Compound, Space group, Functional, Bulk modulus B0 [GPa]
MgHf3N4, Cmmm, r2SCAN, 247
BaGeTeO6, #188, r2SCAN+rVV10, 110
HfVAs, #62, r2SCAN, 137
Ho2Nb3Si4, #14, r2SCAN, 150
Li2Gd2Sb2Se9, #55, r2SCAN+rVV10, 35
ordered Mg0.2Cd0.8Te, #82, r2SCAN, 40
Nb5In2, #139, r2SCAN+rVV10, 150
Ti2WO6, #162, r2SCAN+U, 235
Rh2Sn3, P63/mmc, r2SCAN, 126
Sr12Co5SnSi12O42, #1, r2SCAN+U, 90
Sr4TiN4, #2, r2SCAN, 79
sulvanite Cu3NbSe4, #215, r2SCAN, 38
Pd5Sn2, #62, r2SCAN, 154
CaGe2B2O8, Pnma, r2SCAN, 100
Cu2CdSiTe3S, #8, r2SCAN+rVV10, 62
Na3AgSe2, #72, r2SCAN, 32
HfPt3, #59, r2SCAN, 242
AgAl15Bi8As8, #5, r2SCAN+rVV10, 57
Cd4MnTe4Se, #82, r2SCAN+rVV10, 45
Gd4Mg3Rh2, P2/m, r2SCAN, 49
Re3Ni, #221, r2SCAN, 356
Ga5P3Te3, #25, r2SCAN+rVV10, 59
Fe6CoSi, #123, r2SCAN, 182
Nb5Ir, #65, r2SCAN, 212
InSb3F18, P-3c1, r2SCAN, 14
ZnSiBiSb, #160, PBEsol, 49
Bi5S7, C2/m, r2SCAN+rVV10, 44
La6MgSi2, #71, r2SCAN, 38
MgInGaS4, #82, r2SCAN+rVV10, 41
AgAuSe, #63, r2SCAN, 35
LaPd4In2, #139, r2SCAN, 117
Sc6MgRu5, Immm, r2SCAN, 128